Computed values

Q: What does DFT-PBEsol give for the (010) surface plane of Ta-Mo compound Ta3Mo (P2_1/m) (4.6 Å slab)?
A: The work function is 4.66 eV.

Task: estimate the DFT-HSE06 result for the (111) surface plane of cobalt nitride Co8N (Fm-3m) (12.3 Å slab) (remark: doubtful: the run may have ended in a false, metastable or unconverged electronic or spin state).
Answer: work function 4.73 eV

Q: What does DFT-PBEsol give for a film with its surfaces parallel to the (10-10) planes of La-Sc-Pd-Ga compound LaScPd2Ga2 (thickness ~12 Å, In replacing the outermost Ga atoms)?
A: The work function is 4.37 eV.

Q: What does DFT-r2SCAN give for the (001) surface plane of In-Al compound InAl8 (I4/mmm) (6.0 Å slab)?
A: The work function is 4.53 eV.

Q: What does DFT-PBEsol give for the (11-20) surface plane of strontium gold germanide SrAu6Ge (R-3m) (17.1 Å slab)?
A: The work function is 4.84 eV.

Task: estimate the r2SCAN+D3(BJ) result for a nanosheet of tantalum nickel telluride TaNiTe2 (Pmna) (2-layer).
Answer: work function 4.37 eV

Q: What does DFT-HSE06 give for the (101) surface plane of Ir-In-Al compound Ir5InAl4 (P4/mmm) (8.8 Å slab) (remark: doubtful)?
A: The work function is 3.85 eV.

Task: estimate the optB88-vdW result for a film with its surfaces parallel to the (10-10) planes of Zr-Au-In compound ZrAuIn (~12 Å thick, indexed on the ordered crystal's axes).
Answer: work function 4.28 eV

Q: What does DFT-PBEsol give for half-Heusler RhSbTh (110) (7.0 Å slab)?
A: The work function is 3.53 eV.

Task: estimate the DFT-PBEsol result for the (001) surface of TiNb5Mo6 (Immm) (6.8 Å film).
Answer: work function 4.69 eV

Task: estimate the DFT-r2SCAN result for the (110) surface plane of Ta-W compound Ta2W3 (P4/mmm) (9.0 Å slab).
Answer: work function 4.77 eV

Task: estimate the DFT-PBEsol result for the (111) surface plane of uranium silicide USi3 (Pm-3m) (11.5 Å slab).
Answer: work function 3.92 eV

Q: What does HISS give for the (100) surface of La3Ni7Cu2 (C2/m) (12.3 Å film)?
A: The work function is 3.28 eV.

Q: What does DFT-HSE06 give for the (100) surface of TaVMo (P4/nmm) (6.2 Å film)?
A: The work function is 3.81 eV.

Task: estimate the DFT-PBEsol result for the (100) surface of LaYSbO2 (I4mm) (5.9 Å film).
Answer: work function 3.08 eV

Q: What does HSE12s+SOC give for the (110) surface plane of Ca-La-Y compound Ca2LaY (P4mm) (10.5 Å slab)?
A: The work function is 2.76 eV.